DFT results

solid Pd(C8H12NO4)2 (C8H12NO4 has SMILES CCC(=N)C(C(=O)OC)=C([O-])OC), molecular solid, P21/c, 4 f.u. per primitive cell | rev-vdW-DF2 | density 1.700 g/cm³ | lattice constant along the unique axis 8.090 Å